Computed values

According to HSE06, ErSb$_2$O$_4$Cl (#123) has a calculated E$_{gap}$ of 1.8 eV.